1. PtPd5 in C2/m, neutral N interstitial, 36-atom cell: r²SCAN maximum change in position of a host atom 0.253 Å
2. Br6CdV2 in #12: HSE12 (remark: not the ground state) highest spin moment of any atom 2.741 μB
3. Cd4S7SeZn4 in #156, Cu-on-Zn substitution (CuZn) (site 3 of 4), substitution level 1/12: WC (remark: doubtful: the moment doesn't fit the electron count, so bands are partly filled on this k-mesh) total magnetization of the cell 0.750 μB, highest spin moment of any atom 0.240 μB
4. Mg2RhSn in #194: GGA-PBEsol (remark: doubtful) electronic density of states near the Fermi level (within about 0.4 eV) 0.378 states/eV per atom
5. In2Pd2Zn(100) in #127, 10.3 Å thick: r²SCAN surface energy σ 1.37 J/m^2
6. CoGe2Hf3(001) in #62, 15.4 Å thick: r²SCAN surface energy σ 1.92 J/m^2
7. Ta2Mo2Si2BC5 in Cm, close pair: MS1 (remark: doubtful: it includes the strain energy of another functional's geometry) binding energy Eb of the defect pair (negative for attraction) -5.949 eV
8. BCU(100) in #63, 5.4 Å thick: r2SCAN+SOC (remark: doubtful: it includes the strain energy of another functional's geometry) surface energy σ 2.90 J/m^2
9. Au2PdSn6, (100) surface slab, roughly 10 angstroms thick, using the ordered phase's crystallographic axes: r²SCAN vacuum work function 4.47 eV
10. Ge6Si5C3 in Cm: BEEF-vdW electronic density of states near the Fermi level (within about 0.4 eV) 0.059 states/eV per atom
11. Ge2La3Ni2(100) in #71, 10.6 Å thick: DFT-LDA (remark: doubtful: it includes the strain energy of another functional's geometry) surface energy σ 1.25 J/m^2
12. Ti4FeNi, (110) film, about 8 Å thick: vdW-DF3-opt2 vacuum work function 4.29 eV
13. Ge5Si in #157, In-on-Si substitution (InSi), substitution level 1/6: MACE-MPA-0 (machine-learned potential) substitution energy 0.58 eV
14. Ni2CuSn in P4/mmm, neutral Cu-on-Sn antisite, 32-atom cell: r²SCAN electronic density of states near the Fermi level (within about 0.4 eV) 0.473 states/eV per atom
15. AlTiZr2(110) in #225, 7.2 Å thick: DFT-LDA (remark: doubtful: it includes the strain energy of another functional's geometry) surface energy σ 1.89 J/m^2
16. As4HfPd4Zr2 in #1, neutral antisite Pd on the Zr sublattice (PdZr) (5-fold site), 33 atoms per supercell, pure elements as reference: HSE (remark: doubtful: it includes the strain energy of another functional's geometry) formation energy E_f 2.95 eV
17. Pt3Se6SnTe6Zr2 in #8: rVV10 formation energy from the elements -0.50 eV/atom
18. Cs2AgFeCl6 in Fm-3m: GGA-PBEsol (remark: not the ground state; without LO-TO splitting) highest phonon wavenumber at q = 0 (without LO–TO splitting) 281 cm-1
19. Br3Cl3V2 in #189, Mn-on-vanadium substitution (Mn(V)), substitution level 1/6: BEEF-vdW (remark: doubtful: it includes the strain energy of another functional's geometry) substitution energy 1.02 eV
20. Ag5BiPd6(010) in #65, 18.7 Å thick: HSE electronic density of states near the Fermi level (within about 0.2 eV) 0.242 states/eV per atom
21. RuTa5(110) in #123, 11.3 Å thick: MS-PBEl electronic density of states near the Fermi level (within about 0.2 eV) 0.936 states/eV per atom
22. AgInPd2Sc4(10-10) in #166, 5.5 Å thick: HSE (remark: doubtful: it includes the strain energy of another functional's geometry) surface energy σ 1.32 J/m^2
23. Se4SnY5(100) in #87, 18.3 Å thick: HISS calculated Eg 0.00 eV
24. Ca5Mg4Sr(110) in #123, 8.4 Å thick: r²SCAN surface energy σ 0.56 J/m^2
25. NiC4N2H8O4 in #12: r2SCAN+rVV10 total magnetic moment per atom 0.11 μB per atom
26. Mo3S6Se2V in #187: r2SCAN+rVV10 a 3.206 Å, c-axis lattice parameter 25.10 Å
27. GaIn3N6Sc2 in #6, neutral Sc vacancy (VSc) (site 1 of 2), 24 atoms per supercell, pure elements as reference: r²SCAN formation energy E_f 9.59 eV
28. MgPb3Se5Sn in #8: HSE E_mix (ref. MgPb4Se5 and MgSn4Se5, both C2/m) -0.965 meV/atom
29. NbW3 in P42/mmc, neutral W vacancy (12-fold site), 32-atom cell: r²SCAN average outward breathing displacement of the defect's nearest neighbours 0.005 Å, maximum change in position of a host atom 0.035 Å
30. VMo in Pmmn, (100) surface, 9.2 Å film: r2SCAN+SOC vacuum work function 4.13 eV
31. BaBeHP(11-20) in #156, 13.9 Å thick: rVV10+SOC CBM depth below vacuum 2.44 eV
32. NNbTa in #8: r²SCAN electronic density of states near the Fermi level (within about 0.4 eV) 0.372 states/eV per atom